Simulation summary

Crystal & Space group & System & Theory & Volume per atom [Å^3/atom] \\
\hline
hexagonal MnNb$_2$N$_3$ & P6$_3$/mmc & - & r2SCAN & 10.3 \\
hexagonal Ti$_2$Fe$_3$Si & P6$_3$/mmc & - & PBEsol & 12.3 \\
Ti2GeO2 & C2/m & - & r2SCAN & 12.4 \\
orthorhombic ordered ScSn$_{0.5}$Ge$_{0.5}$ & Imma & - & r2SCAN & 21.4 \\
orthorhombic GaNbO$_3$ & Pca2$_1$ & - & r2SCAN & 13.1 \\
Al4C7 & R-3m & no spin & r²SCAN+rVV10 & 11.8 \\
monoclinic Ti$_2$SiO$_6$ & P2 & - & r2SCAN & 12.2 \\
tetragonal MnFeAl$_4$ & P4/mmm & no spin & r2SCAN & 12.7 \\